Computed values

According to HSE06, LaMg5 in F-43m has an incompressibility of 36 GPa. At the PBEsol level, HfTa2AlC4 in P1 (P1 order with 50% unlike pairs) shows a density of states N(E) averaged over approximately EF ± 0.4 eV of 0.188 states/eV per atom and a relative energy E_rel (reference: C2/m ordering) of -1.614 meV atom⁻¹.